Simulation summary

formula  symmetry  system  theory  remark  result
interfacial Cu in the Mo(110)/N-TaN(0001) coincidence interface (N-terminated TaN, WC structure type)  -  substituting for Mo 3.1 Å from the interface plane, one solute atom per 1.05 nm², matched at 15:14 surface cells, rotated by 0.4°, TaN strained by 1.4% and -0.7%  r²SCAN  not checked against measurements; an idealized interface, with no sites tried inside the TaN  energy change on moving the solute from a substitutional site in bulk Mo to the segregation site -0.44 eV
the gas-phase dissociation PtCl2(CO)2 → PtCl(CO)2 + Cl  -  -  CCSD(T)//ωB97X-D3(BJ)  not checked against measurements  0 K bond dissociation energy 3.36 eV
a-InZnO (In:Zn = 5:1)  -  In atom (bonded to 5 O; 3.76 Å from the defect) at an O vacancy (charge 0; the missing O was bonded to 3 In; nearest metals In at 1.7 Å, In at 1.8 Å, In at 2.1 Å, In at 3.5 Å and In at 3.8 Å)  r²SCAN  not checked against measurements; a learned potential made the glass; it may ionize in a larger cell; with the core hole its sign may differ  initial-state indium 1s core-electron binding energy minus its mean value in the film without defects 0.09 eV; initial-state chemical shift of the In 1s XPS binding energy from the same atom's defect-free value -0.02 eV
hafnium zirconate  Pc  defect pair of a Sc atom occupying a Hf lattice site and a W atom occupying a Hf lattice site, an ordered alloy, in its lowest form at each charge  DD-r²SCAN  the supercell may bias an open shell's anisotropy; not checked against measurements  change in formation energy per unit tensile biaxial strain in the (001) plane for charge state -1 with the Fermi level at the valence band maximum 42 meV/%; dE^f/dε under [100] uniaxial tension, charge state -1, EF = EV 44 meV/%